{"formula": "(011) BaNiIr surface", "sg": "Imma, no. 74", "xc": "DFT-r2SCAN", "workfunction [eV]": 1.74}
{"formula": "(100) SrRhO3 surface", "sg": "Pnma, no. 62", "xc": "DFT-r2SCAN", "workfunction [eV]": 5.17}
{"formula": "(110) V3Tc2 surface", "sg": "I4/mmm, no. 139", "xc": "DFT-r2SCAN", "workfunction [eV]": 4.67}
{"formula": "(201) Mg3Zr4N7 surface", "sg": "C2/m, no. 12", "xc": "DFT-r2SCAN", "workfunction [eV]": 1.89}
{"formula": "(10-14) Sc5N4 surface", "sg": "R-3m, no. 166", "xc": "r2SCAN+rVV10", "workfunction [eV]": 2.93}
{"formula": "(100) rocksalt TaC surface", "experiment": "TaC (Fm-3m): work function 3.8 eV", "xc": "DFT-r2SCAN", "workfunction [eV]": 3.59}
{"formula": "(10-12) Th2O2S surface", "sg": "P-3m1, no. 164", "xc": "DFT-r2SCAN", "workfunction [eV]": 2.96}
{"formula": "(012) HfNiCu2 surface", "sg": "Pmmn, no. 59", "case": "spin polarization neglected", "xc": "DFT-r2SCAN", "workfunction [eV]": 4.31}
{"formula": "ThCo2Be3Al6", "sg": "P6/mmm", "case": "(20-21) surface, no spin", "xc": "DFT-r2SCAN", "workfunction [eV]": 4.41}
{"formula": "(001) La3CSb surface", "sg": "Pnma, no. 62", "xc": "DFT-r2SCAN", "workfunction [eV]": 2.52}
{"formula": "(011) HfV2N3 surface", "sg": "Immm, no. 71", "xc": "DFT-r2SCAN", "workfunction [eV]": 4.17}
{"formula": "(101) Nb6O surface", "sg": "Fddd, no. 70", "xc": "DFT-PBEsol", "workfunction [eV]": 3.91}